DFT results

| Compound | Space group | System | Functional | Remark | γ_surf [J m-2] | measured |
|---|---|---|---|---|---|---|
| α-cristobalite SiO2 | P41212 | (001) surface, 7.1 Å film | DFT (LDA) | - | 2.3 | SiO2 (amorphous): mean surface energy = 0.27 J/m² (surface enthalpy) |
| In3PAs2(11-20) slab | P3m1, No. 156 | 6.5 Å thick film | AM05 | doubtful: it includes the strain energy of another functional's geometry | 0.6 | - |
| ScTaB2(100) slab | Pmn2_1, No. 31 | 7.8 Å thick film | DFT (PBEsol) | - | 2.9 | - |
| L11 NiCu | R-3m | (10-10) surface, 3.6 Å film | EAM (force field) | - | 2.9 | - |
| Re2SiGe(100) slab | P2_1, No. 4 | 9.6 Å thick film | SevenNet-0 (machine-learned potential) | - | 1.1 | - |
| LaTh3Zn2 | Fmm2 | (110) surface, 9.7 Å film | DFT (r2SCAN) | - | 1.1 | - |
| InGaN2(11-20) slab | P3m1, No. 156 | 5.0 Å thick film | DFT (PBEsol) | - | 1.5 | - |
| pyrite iridium(IV) oxide(001) slab | - | 4.9 Å thick film | revPBE | doubtful: it includes the strain energy of another functional's geometry | 1.4 | - |